formula, space group, functional, result
RbNa2, "Imma, #74", DFT (r2SCAN), average volume per atom 55.7 A^3/atom
ZnBe3I4Br4, "C2, #5", r2SCAN+rVV10, total magnetic moment per atom 0.00 μ_B/atom